CAM-B3LYP predicts that CdHg2MgTe4 (I-4) has a calculated energy band gap of 3.38 eV.
r²SCAN gives SnSi3 (P-4m2) (at 1 GPa) a V/N of 23.1 Å3/atom.
PET-OMAD-S+D3(BJ) (machine-learned potential) gives N2O (Pnma) (under 1 GPa pressure) a V/N of 13.5 Å3/atom.
AK13 predicts that ScGa2N3 (Cmc21) has a calculated energy band gap of 3.39 eV.